## ZrSiTe4 in Cmc21
vdW-DF3-opt2 results
density ρ: 6.09 g/cm3
energy relative to competing phases: -3 meV per atom

## BaCa6O(PO4)4 in R-3m
r2SCAN results
density ρ: 3.54 g/cm3
energy relative to competing phases: -22 meV per atom
cohesive energy of the solid: 5.88 eV per atom

## Zr3Te2S4 in P-3m1
r2SCAN+rVV10 results
density ρ: 4.81 g/cm3
energy relative to competing phases: 29 meV per atom
cohesive energy of the solid: 5.44 eV per atom
density of states at the Fermi level: 0.20 per eV per atom

## Sc4CoAs in P4/mcc
r2SCAN results
density ρ: 4.32 g/cm3
energy relative to competing phases: 105 meV per atom
cohesive energy of the solid: 4.50 eV per atom
density of states at the Fermi level: 0.63 per eV per atom

## Hf3BSe3 in P21/m
r2SCAN results
density ρ: 9.23 g/cm3
energy relative to competing phases: 3 meV per atom
cohesive energy of the solid: 6.04 eV per atom
density of states at the Fermi level: 0.21 per eV per atom

## Fe4Co8Ga3Si in R-3m
r2SCAN results
density ρ: 8.58 g/cm3
energy relative to competing phases: -2 meV per atom
cohesive energy of the solid: 4.66 eV per atom
density of states at the Fermi level: 0.23 per eV per atom

## SbSiTe3 in R-3
vdW-DF-cx results
density ρ: 5.65 g/cm3
energy relative to competing phases: -28 meV per atom

## FeTa3S6 in P6322
r2SCAN+U results
density ρ: 7.23 g/cm3
density of states at the Fermi level: 0.27 per eV per atom

## hcp Ti, spin polarisation off
r2SCAN+rVV10 results
density ρ: 4.63 g/cm3
cohesive energy of the solid: 4.90 eV per atom
density of states at the Fermi level: 0.803 per eV per atom
lab value: Ti (P63/mmc): cohesive energy = 469.9 kJ/mol; Ti (α, hexagonal, P63/mmc): density = 4.5 g/cm³

## koechlinite (Bi2MoO6)
r2SCAN results
density ρ: 8.07 g/cm3
energy relative to competing phases: -18 meV per atom
cohesive energy of the solid: 4.77 eV per atom
lab value: density = 8.281 g/cm³ (koechlinite, X-ray density)

## BaCu2SnS4 in P3121
r2SCAN results
density ρ: 4.58 g/cm3
energy relative to competing phases: -14 meV per atom
cohesive energy of the solid: 4.08 eV per atom
lab value: BaCu2SnS4 (trigonal, P31): density = 4.574 g/cm³ (single crystal, calculated from X-ray cell)

## Ta3GeC in Cmcm
r2SCAN results
density ρ: 14.35 g/cm3
cohesive energy of the solid: 7.64 eV per atom
density of states at the Fermi level: 0.365 per eV per atom

## Zr2AlSi in Amm2
r2SCAN results
density ρ: 5.25 g/cm3
energy relative to competing phases: 24 meV per atom
cohesive energy of the solid: 5.69 eV per atom
density of states at the Fermi level: 0.48 per eV per atom

## Hf2HgN in Cmcm
LDA results
density ρ: 15.33 g/cm3
energy relative to competing phases: 13 meV per atom
density of states at the Fermi level: 0.42 per eV per atom

## Y16ZrRu15O48 in P-1
r2SCAN results
density ρ: 6.83 g/cm3
energy relative to competing phases: 91 meV per atom
cohesive energy of the solid: 6.30 eV per atom
density of states at the Fermi level: 0.20 per eV per atom

## Sc2Ti2O7 in Fd-3m
r2SCAN results
density ρ: 4.20 g/cm3
cohesive energy of the solid: 6.88 eV per atom

## brookite TiO2
r2SCAN results
density ρ: 4.12 g/cm3
energy relative to competing phases: -146 meV per atom
cohesive energy of the solid: 6.78 eV per atom
lab value: density = 4.123 g/cm³ (brookite, from unit cell); TiO2 (phase not stated): cohesive energy = 1913 kJ/mol (enthalpy of atomisation at 298.15 K)

## MgCdGe2As4 in I-4
r2SCAN+rVV10 results
density ρ: 4.90 g/cm3
energy relative to competing phases: 6 meV per atom
cohesive energy of the solid: 3.18 eV per atom

## Pr2Mn3Cu9Sb7 in P-6
r2SCAN results
density ρ: 7.78 g/cm3
energy relative to competing phases: 86 meV per atom
density of states at the Fermi level: 0.12 per eV per atom

## CaIr2GaSi in P4/nmm
r2SCAN results
density ρ: 10.07 g/cm3
energy relative to competing phases: -59 meV per atom
cohesive energy of the solid: 5.67 eV per atom
density of states at the Fermi level: 0.29 per eV per atom

## MnGa2O4 in Fd-3m
r2SCAN+rVV10 results
density ρ: 5.75 g/cm3
energy relative to competing phases: -41 meV per atom
cohesive energy of the solid: 5.12 eV per atom

## Mg4HfN4 in P-1
r2SCAN results
density ρ: 4.83 g/cm3
energy relative to competing phases: 113 meV per atom
cohesive energy of the solid: 4.74 eV per atom

## Cu2CdGeTeSe3 in Cm
r2SCAN+rVV10 results
density ρ: 5.84 g/cm3
energy relative to competing phases: 18 meV per atom
cohesive energy of the solid: 3.36 eV per atom

## HfMoNi6 in Pmm2
r2SCAN results
density ρ: 10.77 g/cm3
energy relative to competing phases: 34 meV per atom
cohesive energy of the solid: 5.23 eV per atom
density of states at the Fermi level: 0.80 per eV per atom

## YbHf15Ge16 in Cm, spin polarisation off
r2SCAN results
density ρ: 11.35 g/cm3
cohesive energy of the solid: 5.67 eV per atom
density of states at the Fermi level: 0.339 per eV per atom

## CdZn2O3 in Cmc21
r2SCAN+rVV10 results
density ρ: 6.20 g/cm3
energy relative to competing phases: 34 meV per atom
cohesive energy of the solid: 3.70 eV per atom

## B4C in Cm
r2SCAN results
density ρ: 2.54 g/cm3
energy relative to competing phases: -41 meV per atom
cohesive energy of the solid: 6.58 eV per atom
lab value: B4C (icosahedral, R-3m): density = 2.51 g/cm³; B4C (rhombohedral, R-3m): cohesive energy = 6.36 eV per atom (atomization energy from thermochemical data at 298 K)

## Cs2AgNbTe4 in Fddd
r2SCAN+rVV10 results
density ρ: 5.03 g/cm3
energy relative to competing phases: -16 meV per atom
cohesive energy of the solid: 3.49 eV per atom

## ThPb3 in Pm-3m
r2SCAN results
density ρ: 12.08 g/cm3
energy relative to competing phases: 2 meV per atom
cohesive energy of the solid: 3.91 eV per atom
density of states at the Fermi level: 0.76 per eV per atom
lab value: density = 12.38 g/cm³ (L12, 298 K, X-ray powder diffraction)

## YCu2ScTe4 in I-4
r2SCAN+rVV10 results
density ρ: 5.11 g/cm3
energy relative to competing phases: 241 meV per atom
cohesive energy of the solid: 4.10 eV per atom

## AgHgSbSe2 in P21/m
r2SCAN+rVV10 results
density ρ: 6.87 g/cm3
energy relative to competing phases: 128 meV per atom
cohesive energy of the solid: 2.49 eV per atom

## Mg2Cd3Se5 in Cmc21
r2SCAN+rVV10 results
density ρ: 4.73 g/cm3
energy relative to competing phases: 10 meV per atom
cohesive energy of the solid: 3.13 eV per atom